{"formula": "AlH2F adsorbed on the Al/Ni-terminated NiAl(110) surface", "xc": "RPBE//rev-vdW-DF2", "remark": "the same calculation in rev-vdW-DF2 missed its lab check on binding energies", "harmonic ΔG_ads at 200 °C, 10 Pa [eV]": -0.12, "harmonic ΔG_ads at 300 °C, 10 Pa [eV]": 0.14, "harmonic ΔG_ads at 400 °C, 10 Pa [eV]": 0.40}
{"formula": "CH3C(CH2)CH3(ads) on Rh(111)", "xc": "rev-vdW-DF2", "remark": "this method missed its lab check on binding energies", "harmonic ΔG_ads at 200 °C, 10 Pa [eV]": -0.04, "harmonic ΔG_ads at 300 °C, 10 Pa [eV]": 0.22, "harmonic ΔG_ads at 400 °C, 10 Pa [eV]": 0.48}